- IrO₂ in P4₂/mnm, bound P–vacancy pair, with the vacancy on the O site,: r2SCAN (remark: not checked against measurements) log10 of the vacancy concentration per host atom required to trap 50% of the P at 100 °C -35.1, log10 of the vacancy concentration per host atom required to trap 50% of the P at 400 °C -19.6, log10 of the vacancy concentration per host atom required to trap 50% of the P at 800 °C -12.4